{"compound": "La2Ge2Se", "space_group": "R-3m", "system": "at p = 8 GPa", "method": "HSE06 hybrid DFT", "density of states within about 0.2 eV of the Fermi energy [states/eV per atom]": 0.234}
{"compound": "pseudocubic Si3P4", "space_group": "P-43m", "system": "biaxially strained by +0.75% in the (110) plane", "method": "vdW-DF", "theoretical VBM–CBM gap [eV]": 0.65}